Calculated properties

Calculations on LaAlTiO5 [C2/c] (ε_biax = +1.5% in the (001) plane) with PET-MAD-S 1.6 (machine-learned potential) yield a mean atomic volume of 12.8 Å³ per atom.

Calculations on Ag3Zn2F7 [I4/mmm] (under an applied pressure of 8 GPa) with PBEsol yield a mean atomic volume of 12.2 Å³ per atom.

Calculations on TiNi4Al5 [P4/mmm] (ε_biax = +1% in the (001) plane) with TPSS yield a mean atomic volume of 12.7 Å³ per atom.

With rVV10, we obtain for CTe2 (carbon ditelluride) [Pbcn] (ε_biax = +1.6% in the (001) plane) a mean atomic volume of 34.3 Å³ per atom.

Calculations on BaBiCuS3 [Cmcm] with r2SCAN yield a mean atomic volume of 24.1 Å³ per atom.

Calculations on InCdGaF6 [P312] with PBEsol yield a mean atomic volume of 16.9 Å³ per atom.

Calculations on CoNiAl12 [P-1] with GAM yield a mean atomic volume of 14.5 Å³ per atom.

With r2SCAN+D3(BJ), we obtain for tetragonal CHN [I4mm] a mean atomic volume of 12.8 Å³ per atom.

Calculations on Zr3Ti3Sn2Si [P-62m] with r2SCAN+SOC yield a mean atomic volume of 19.8 Å³ per atom.

With MS-PBEl, we obtain for LaMn2GeSi [I4mm] (ε_biax = +1.5% in the (001) plane) a mean atomic volume of 17.9 Å³ per atom.

With PET-MAD-S 1.6 (machine-learned potential), we obtain for Ir2AgCu3Al2 [R3m] (ε_biax = -2% in the (0001) plane) a mean atomic volume of 12.9 Å³ per atom.

With SOGGA, we obtain for Ti3V2N4 [C2/m] (under an applied pressure of 8 GPa) a mean atomic volume of 9.5 Å³ per atom.

With PBEsol, we obtain for ordered Mg0.25Zn0.75O [Pm] (+1.5% uniaxial strain parallel to [001]) a mean atomic volume of 11.9 Å³ per atom.

With TM, we obtain for ScHfNi4Al2 [P-6m2] a mean atomic volume of 14.1 Å³ per atom.

Calculations on Sn3STe2 [Cm] with HSE06 yield a mean atomic volume of 30.1 Å³ per atom.

Calculations on LaMo2SiGeC [P4mm] with PET-OMat-S (machine-learned potential) yield a mean atomic volume of 16.8 Å³ per atom.

With PBEsol, we obtain for Hf2Nb3MoN6 [Amm2] (-1% biaxial strain in the (001) plane) a mean atomic volume of 10.5 Å³ per atom.

With PBEsol, we obtain for NbSiC2 [P63mc] a mean atomic volume of 12.2 Å³ per atom.

Calculations on W3Ir2Ni [P4/mmm] with r2SCAN yield a mean atomic volume of 14.3 Å³ per atom.

With GAM, we obtain for V4FeAl2O [P-3m1] a mean atomic volume of 12.2 Å³ per atom.

With PET-MAD-S 1.6 (machine-learned potential), we obtain for Hg3ZnSe4 [Amm2] (+0.5% biaxial strain in the (100) plane) a mean atomic volume of 28.0 Å³ per atom.

Calculations on CaCoIn [Pnma] (under an applied pressure of 1.5 GPa) with PBEsol yield a mean atomic volume of 19.6 Å³ per atom.

Calculations on In2SnC [P63/mmc] with MACE-MPA-0 (machine-learned potential) yield a mean atomic volume of 21.0 Å³ per atom.

Calculations on Nb3VSe8 [P-6m2] with HSE06+D3(BJ) yield a mean atomic volume of 20.1 Å³ per atom.